{"compound": "Mn2Zr2CSn2", "space_group": "I4/mmm", "method": "LDA", "magnetization M [Bohr magnetons per atom]": 0.32}
{"compound": "Ce2CuRuSi2", "space_group": "P-4m2", "system": "-1.5% biaxial strain in the (001) plane", "method": "PBEsol", "magnetization M [Bohr magnetons per atom]": 0.21}
{"compound": "FeNiTe", "space_group": "P-3m1", "method": "r2SCAN+rVV10", "magnetization M [Bohr magnetons per atom]": 1.09}
{"compound": "CoPt2Ni5", "space_group": "Cmmm", "system": "on the lattice of CoFe2Ni5", "method": "PBEsol", "magnetization M [Bohr magnetons per atom]": 0.65}
{"compound": "Fe2Mn3Pt2Ni", "space_group": "Pmm2", "system": "+1.5% biaxial strain in the (001) plane", "method": "r2SCAN", "magnetization M [Bohr magnetons per atom]": 2.14}
{"compound": "PtCoAl", "space_group": "P63/mmc", "method": "LDA", "magnetization M [Bohr magnetons per atom]": 0.14}
{"compound": "Fe2TlTe3", "space_group": "Cmcm", "system": "spins parallel", "method": "LDA (VWN)", "magnetization M [Bohr magnetons per atom]": 0.54}
{"compound": "Ca2RuPtO6", "space_group": "C2/m", "method": "LDA", "magnetization M [Bohr magnetons per atom]": 0.14}
{"compound": "VCo6Ge6", "space_group": "P6/mmm", "system": "on the lattice of HfCo6Ge6", "method": "r2SCAN", "magnetization M [Bohr magnetons per atom]": 0.65}
{"compound": "TiNiSi-type MnCoSi", "system": "-1% uniaxial strain along [010]", "method": "r2SCAN", "magnetization M [Bohr magnetons per atom]": 1.31}
{"compound": "nickel germanate", "space_group": "Fd-3m", "system": "-1.5% uniaxial strain along [110]", "method": "PBEsol", "magnetization M [Bohr magnetons per atom]": 0.57}
{"compound": "GdKSe2", "space_group": "R-3m", "system": "on the lattice of GdTlSe2", "method": "B3PW91", "magnetization M [Bohr magnetons per atom]": 1.75}
{"compound": "MnCo3Pt2Ni2", "space_group": "P-4m2", "system": "at 4 GPa", "method": "LDA", "magnetization M [Bohr magnetons per atom]": 1.14}
{"compound": "Ga2CrTeO8", "space_group": "Cmmm", "system": "-1.2% biaxial strain in the (001) plane", "method": "TM", "magnetization M [Bohr magnetons per atom]": 0.17}
{"compound": "BaCo6As2", "space_group": "P4/mmm", "system": "+0.8% biaxial strain in the (001) plane", "method": "PBEsol", "magnetization M [Bohr magnetons per atom]": 0.77}
{"compound": "ZrCoPtAl", "space_group": "F-43m", "method": "BLYP", "magnetization M [Bohr magnetons per atom]": 0.38}
{"compound": "Co7Ni2Cu", "space_group": "P3m1", "system": "-2.4% uniaxial strain along [0001]", "method": "PBEsol", "magnetization M [Bohr magnetons per atom]": 1.21}
{"compound": "YVOSe2", "space_group": "C2/m", "system": "spins ferromagnetic", "method": "r2SCAN", "magnetization M [Bohr magnetons per atom]": 0.40}
{"compound": "IrCo2Ni2Al5", "space_group": "R3m", "method": "PBEsol", "magnetization M [Bohr magnetons per atom]": 0.12}
{"compound": "Ba2CoCuN2", "space_group": "Pmmm", "method": "r2SCAN", "magnetization M [Bohr magnetons per atom]": 0.02}
{"compound": "LaMn2SiN", "space_group": "Cmcm", "system": "-0.75% uniaxial strain along [100]", "method": "HSE06", "magnetization M [Bohr magnetons per atom]": 0.00}
{"compound": "BaCuCrAs2", "space_group": "I-4m2", "system": "spins parallel", "method": "TM", "magnetization M [Bohr magnetons per atom]": 0.60}
{"compound": "Ti8Co7Ir", "space_group": "I4/mmm", "system": "at 12 GPa", "method": "r2SCAN", "magnetization M [Bohr magnetons per atom]": 0.44}
{"compound": "ZrCrIr6", "space_group": "P4/mmm", "method": "r2SCAN+SOC", "magnetization M [Bohr magnetons per atom]": 0.17}
{"compound": "HfVS3Te", "space_group": "P3m1", "system": "+3% biaxial strain in the (0001) plane", "method": "TM", "magnetization M [Bohr magnetons per atom]": 0.19}
{"compound": "orthorhombic copper germanate", "method": "OFR2", "remark": "doubtful: the run may have ended in a false, metastable or unconverged electronic or spin state", "magnetization M [Bohr magnetons per atom]": 0.00}
{"compound": "W3Cr3C2N4", "space_group": "P3m1", "method": "TPSS", "magnetization M [Bohr magnetons per atom]": 0.54}
{"compound": "HfV3S5Te3", "space_group": "P3m1", "method": "HSE06+D3(BJ)", "magnetization M [Bohr magnetons per atom]": 0.27}
{"compound": "ScMn2P2", "space_group": "I4/mmm", "method": "BLYP", "magnetization M [Bohr magnetons per atom]": 0.32}
{"compound": "MnFePd2Ni4", "space_group": "Pmm2", "method": "PBEsol", "magnetization M [Bohr magnetons per atom]": 1.21}
{"compound": "ScMnPt4", "space_group": "F-43m", "method": "rMS-RPBEl", "magnetization M [Bohr magnetons per atom]": 0.77}
{"compound": "GdYSb2", "space_group": "R-3m", "method": "PBEsol", "magnetization M [Bohr magnetons per atom]": 1.74}